{"formula": "tetragonal La5RhTe4", "sg": "I4/mmm", "xc": "r2SCAN+rVV10", "states at the Fermi level per eV per atom of its element (La 5d)": 0.82, "states at the Fermi level per eV per atom of its element (La 4f)": 0.099, "states at the Fermi level per eV per atom of its element (Rh 4d)": 0.22, "states at the Fermi level per eV per atom of its element (Te 5s)": 0.002, "states at the Fermi level per eV per atom of its element (Te 5p)": 0.049}
{"formula": "orthorhombic Cl8Li3Os", "sg": "C222", "xc": "r2SCAN", "mean electron effective mass [electron masses]": 6.50}
{"formula": "lithiomarsturite (Ca2HLiMn2O15Si5)", "xc": "r2SCAN+U", "elastic constant (C45) [GPa]": -2.5, "elastic constant (C46) [GPa]": -2.7, "elastic constant (C56) [GPa]": 1.8}
{"formula": "orthorhombic CdNa2O6Si2", "sg": "Pmn21", "xc": "r2SCAN shifted to the HSE06 gap", "onset of direct absorption at 1 per μm [eV]": 5.46, "calculated onset above band gap [eV]": 0.66, "onset of direct absorption at 10 per μm [eV]": 6.37, "direct absorption at 589 nm [per μm]": 0.00, "efficiency of an ideal solar cell 0.5 μm thick by direct absorption [%]": 0.0}
{"formula": "monoclinic AuCa2NZn", "sg": "P21/m", "xc": "r2SCAN", "states at the Fermi level [per eV per atom]": 0.35}
{"formula": "hexagonal AlCu4Zr", "sg": "P6/mmm", "xc": "r2SCAN", "quadrupole coupling size (Cu) [MHz]": 22.7, "highest NQR line (Cu) [MHz]": 11.3, "field gradient Vzz (Al) [×10²¹ V/m²]": -2.74, "field gradient's asymmetry (Al)": 0.00, "quadrupole coupling size (Al) [MHz]": 9.72, "highest NQR line (Al) [MHz]": 2.92}
{"formula": "tetragonal BrS2Tl5", "sg": "I4/mcm", "xc": "r2SCAN+rVV10", "energy above hull [meV/atom]": 13, "cohesive energy [eV/atom]": 2.97, "density [g/cm³]": 8.45, "formation energy with spin-orbit coupling [eV/atom]": -0.465}
{"formula": "Ca5LaPd6", "sg": "Cmmm", "xc": "r2SCAN", "shear modulus [GPa]": 24.6, "Young's modulus [GPa]": 65.0, "Poisson ratio": 0.32, "density [g/cm³]": 6.11, "hydrostatic bulk modulus [GPa]": 61.4, "universal anisotropy index": 0.06}
{"formula": "trigonal Br9Sb2", "sg": "P-3m1", "xc": "r2SCAN+rVV10", "interband ε2 (0.5 eV)": 1.0, "interband ε2 (0.75 eV)": 2.5, "interband ε2 (1 eV)": 2.6, "interband ε2 (1.25 eV)": 2.8, "interband ε2 (1.5 eV)": 3.2, "interband ε2 (2 eV)": 2.0}
{"formula": "SrGe", "sg": "Cmcm", "xc": "r2SCAN", "mean Bader charge (Sr) [e]": 1.30, "mean Bader charge (Ge) [e]": -1.30}
{"formula": "BaNi(SeO3)2", "sg": "C2/c", "xc": "r2SCAN+U", "mean electron effective mass [electron masses]": 5.40}
{"formula": "orthorhombic Cu2In5Y", "sg": "Immm", "xc": "r2SCAN", "reflectance (450 nm) [%]": 68, "reflectance (550 nm) [%]": 72, "reflectance (633 nm) [%]": 71, "reflectance (650 nm) [%]": 70}
{"formula": "orthorhombic AlNO2Zn2", "sg": "Cmc21", "xc": "r2SCAN", "shear modulus [GPa]": 66.1, "Young's modulus [GPa]": 175, "Poisson ratio": 0.32, "density [g/cm³]": 5.00, "hydrostatic bulk modulus [GPa]": 164, "universal anisotropy index": 0.20}
{"formula": "cubic CrGaMnW", "sg": "F-43m", "xc": "r2SCAN", "volume [Å³ per atom]": 13}
{"formula": "orthorhombic AlFr2NaSb2", "sg": "Ibam", "xc": "r2SCAN+rVV10", "field gradient Vzz (Fr) [×10²¹ V/m²]": -8.63, "field gradient's asymmetry (Fr)": 0.06, "field gradient Vzz (Na) [×10²¹ V/m²]": 0.98, "field gradient's asymmetry (Na)": 0.16, "quadrupole coupling size (Na) [MHz]": 2.46, "highest NQR line (Na) [MHz]": 1.23}
{"formula": "Hf3Co2IrGa3", "sg": "P-62m", "case": "193Ir Mössbauer spectrum", "xc": "r2SCAN", "isomer shift against Ir metal (Ir) [mm/s]": 0.45}